| Crystal | System | Functional | Remark | Br binding energy at fixed charge state q = +1 (free-atom reference, positive = bound) [eV] | Br binding energy at fixed charge state q = 0 (free-atom reference, positive = bound) [eV] | BE vs. free Br atom (EF at 4H-SiC VB edge, positive = bound) [eV] | Binding energy relative to an isolated Br atom with the Fermi level at midgap of 4H-SiC (positive = bound) [eV] | Binding energy with respect to free atomic bromine for a Fermi level at the 4H-SiC conduction-band edge (positive means favourable) [eV] |
|---|---|---|---|---|---|---|---|---|
| complex of added bromine and a trivalent carbon center (back-bonded to three Si) near the interface in SiO2-covered polar-face 4H-SiC | 0.9 Å into the 4H-SiC from interface 2, the C face, (000-1), of 4H-SiC against SiO2 | HSE06 hybrid DFT | one site in one model; the site was built around H, so may be tight; a lower structure may be missing; its depth differs with its charge; not checked against measurements | 1.55 | 1.39 | 1.41 | 1.39 | 0.10 |